According to RPBE//r²SCAN+rVV10, the reaction O-H* + O-ZrCl3* → (O)2ZrCl2* + HCl (later ligand exchange; following O-H* + ZrCl4 → O-ZrCl3* + HCl; the grafted Zr is bonded to one O and one OH of the surface) on SiO<sub>2</sub>(101) surface (α-cristobalite) bearing 4.9 OH/nm² as single silanols (surface cell area 1.63 nm²) (remark: r2SCAN+rVV10 missed its lab check on barriers) has an activation energy E<sub>a</sub> of 0.61 eV, a reverse activation barrier measured from the adsorbed final state of 0.25 eV and a max(E<sub>j</sub> − E<sub>i</sub>) over all states i and later states j of the reaction path, including the desorbed state of 0.61 eV.